DFT results

* sixfold-coordinated site on ScF₃(100), ligand transfer F* + SiCl2(CH3)2 → Cl* + SiFCl(CH3)2, which hands Cl to a top Sc atom (originally bonded to 6 F), 1.62 nm² surface cell: ωB97M-V//r2SCAN+rVV10 (remark: not checked against measurements; other bonds change too) reaction energy ΔE = E(separated products) − E(separated reactants) -0.40 eV, reaction energy before product desorption, relative to the separated reactants -1.43 eV, energy change on desorption of the gaseous product 1.03 eV
* amorphous InGaZnO_x (In/Ga/Zn molar ratio 2/1/2), Ga atom (bonded to 4 O; 3.20 Å from the defect) at an O vacancy with one H 2.2 Å away (charge -1; as H on metal; the missing O was bonded to 1 In and 3 Zn; the metals nearest to the vacant site are Zn at 1.5 Å, In at 1.9 Å, Zn at 2.4 Å, Zn at 2.5 Å and Zn at 3.7 Å): r²SCAN (remark: such values missed their lab check; a learned potential made the glass; metals trap two of the electrons, and in HSE06 such forms are almost never as stable as charge +1; the sign means little, as η is near 1) C_Q(⁷¹Ga) 18.4 MHz, η (EFG) 0.95
* an S vacancy with added O near the interface of amorphous HfO2 on monolayer MoS2, 1.5 Å into the monolayer MoS2 from interface 1: HSE06+D3(BJ) (remark: one site in one model; shallow levels aren't counted) stable charge state across the band gap of monolayer MoS₂ 0.00 e
* monoclinic HfO₂ [P2₁/c], C_O–V_O, on O bonded to 4 Hf at 2.20 Å on average and O bonded to 3 Hf at 2.08 Å on average, magnetization 1 μB per cell at charge -1 and 0 μB per cell at charge -2, not the lowest-energy form at charge -2: HISS (remark: this method missed its lab check) double acceptor level (−/2−) above E_v 5.65 eV, double acceptor level (−/2−) below E_c 0.92 eV
* reaction Ru(C2H5)Cp(CO)2* + H* → RuCp(CO)2* + C2H6* on Ru(10-15) precovered with 11.8 H per nm², surface cell area 1.69 nm²: rev-vdW-DF2 (remark: this method missed its lab check on clean surfaces' barriers; it binds differently on the clean surface; the clean surface's cell may differ in width) difference in gas-referenced transition-state energy between the covered and clean surfaces (covered − clean) 0.76 eV
* the reaction SiH2I2* → SiH2I* + I* on Si-terminated tetragonal MoSi2(112) precovered with 14.5 F per nm², 1.24 nm² cell: harmonic transition-state theory on r2SCAN+rVV10//rev-vdW-DF2 (remark: the same calculation in rev-vdW-DF2 missed its lab check on clean surfaces' barriers; the surface itself rearranges; the layer rearranges into a higher form than its reference, and a lower one may exist; the layer has a lower arrangement that the search missed; may include a further rebuilding of the surface; only an estimate, as no saddle converged) log10(k_rev/s⁻¹) at 300 °C, per site at unit coverages -35.0
* a-InGaO (In:Ga = 2:1), Ga atom (neighbours O at 1.83, 1.90 and 1.92 Å; H at 1.59 Å; nearest metal In at 3.18 Å; 1.59 Å from the defect) at an O vacancy holding two H (charge +2; as one H on metal and a hydroxyl; the missing O was bonded to 1 In and 2 Ga; nearest metals Ga at 2.0 Å, Ga at 2.1 Å, In at 2.4 Å, In at 3.0 Å and Ga at 3.7 Å): HSE06 on r2SCAN geometries (remark: such values missed their lab check; a learned potential made the glass; the sign means little, as η is near 1) C_Q(⁷¹Ga) -21.0 MHz, η (EFG) 0.98
* zinc blende GaAs [F4̄3m], Zn_Ga–V_As, spin-polarized, total moment 0 μB at charge state 0 and 1 μB at charge state -1, not the lowest-energy structure but a metastable one at charge state 0: DD-r2SCAN (remark: one charge is never the lowest (negative U)) offset ΔQ of the potential energy curve minima for charge states 0 and -1 5.35 amu^½ Å, largest atomic displacement between the 0 and -1 charge states 0.59 Å